First-principles data

wurtzite ZnSe in P63mc, +2% biaxial strain in the (11-20) plane, other dimensions held
functional: GW (G₀W₀@HSE06)
calculated smallest direct gap: 2.700 eV
expt.: unstrained ZnSe (wurtzite, P63mc): band gap 2.83 eV (300 K)

Mg2Ga2Se3Te2 in P-3m1
functional: PBEsol+D3
hole mass (harmonic mean over directions): 0.691 m_e

FeRhCoSi in F-43m, uniaxial strain ε = -2% along [001]
functional: r2SCAN
density of states within about 0.2 eV of the Fermi level: 0.630 states/eV per atom
mean Fermi velocity: 3.647 10⁵ m/s
spin polarisation near the Fermi level: -50.82 %
largest spin moment on one atom: 3.254 μB
energy relative to the unstrained cell: 2.055 meV/atom
uniaxial stress, positive in tension: -2.978 GPa

Na3H2F in Immm
functional: HSE06
remark: without LO-TO splitting
highest zone-center phonon frequency: 853 cm-1